Computed values

[PBEsol] As1 O1 Ta1 (P2₁/c): mean distance from the As site to its 4 nearest neighbours = 2.687 Å
[PBEsol] Al1 As6 Ga4 In1 (Cm): mean distance from the As site to its 4 nearest neighbours = 2.486 Å